When a free-standing (100) film of 6 cation layers cut from polar orthorhombic (Pca21) HfO2 (polar axis c, with 2 HCl taken up on each face per 25 Å² cell) is calculated with HSE06 on r²SCAN+rVV10 geometries (remark: not checked against measurements; the bare film is only metastable), the energy change from the bare film (per HCl taken up, negative if favorable) is -1.139 eV.
We ran LDA on r²SCAN+rVV10 geometries on a slab model of the orthorhombic Pca21 Hf0.5Zr0.5O2 (001) surface (free-standing, 6 cation layers) (P ∥ c, Hf/Zr layer-ordered, ε = -3% biaxial, 1 OH⁻ on the +P face and 1 H⁺ on the −P face per 25 Å²) (remark: not checked against measurements; rough, as the bare film leaves this phase) and found that its energy change from the bare film (per pair of charges put on the faces, taking up H2O, negative if favorable) is -1.098 eV.
When a freestanding (100)-oriented antipolar Pbca ZrO2 thin film with a thickness of 6 cation layers (top and bottom surfaces each with 2 HCl added per 27 Å², Miller indices of the 10.1 × 5.3 × 5.1 Å cell) is calculated with PBEsol on r²SCAN+rVV10 geometries (remark: not checked against measurements; the bare film is only metastable), the energy change from the bare film (per HCl taken up, negative if favorable) is -1.680 eV.